Simulation summary

tin silicide (SnSi5) (Imm2) by PET-OMAD-S (machine-learned potential) => K0 76 GPa
VGeAs (I4mm) by PET-OMat-S (machine-learned potential) => K0 121 GPa
V-Mo-W compound VMo2W3 (P4/mmm) by hybrid DFT (HSE06) => K0 297 GPa
GaB2NSb2 (P3m1) by PET-MAD-S 1.6 (machine-learned potential) => K0 102 GPa